Simulation summary

compound	symmetry	case	functional	result
KSr<sub>2</sub>YPtZn<sub>3</sub>	P-6m2	-	r2SCAN+rVV10	rigidity modulus 8 GPa; modulus of elasticity 21 GPa
CuOsO<sub>4</sub>	Cmmm	double counting: following, kelvin: 600	r2SCAN+DMFT at 600 K, paramagnetic	DMFT bandgap E<sub>g</sub> in the PM phase 0.0 eV
YScCu<sub>4</sub>	F-43m	(100)-oriented surface	r2SCAN	surface energy γ 1.30 J/m^2
ZnBeTe<sub>2</sub>	Pna2<sub>1</sub>	hydrogen in an interstitial position (H<sub>i</sub>)	the study of a defect (r2SCAN, against HSE06's band edges)	defect formation energy at mid-gap under the most favorable growth conditions 1.68 eV
IrS<sub>2</sub>	P-1	(001)-oriented surface	r2SCAN	surface energy γ 0.07 J/m^2
MgZnNiO3	P3m1	-	HSE06, of the electrons alone, at long wavelengths	refractive index 1.990; optical anisotropy Δn 0.027
sulvanite-type Cu<sub>3</sub>TaS<sub>4</sub>	-	substitutional phosphorus impurity at the sulfur site (P<sub>S</sub>)	the study of a defect in DD-RSH-CAM (with r2SCAN's lattice and size correction)	E<sub>C</sub> − E<sub>D</sub> (DD-RSH-CAM) 3.32 eV; E<sub>A</sub> − E<sub>VBM</sub> of the defect (DD-RSH-CAM) 1.31 eV; depth of the deepest CTL from the closest band edge (DD-RSH-CAM functional) 1.31 eV
CsGaS<sub>2</sub>-mC16	C2/c	-	an optimally tuned hybrid (PBE-based)	tuned fraction of short-range exact exchange 31.7 %; WF spread Ω for the orbital used to tune the hybrid 2.36 Å²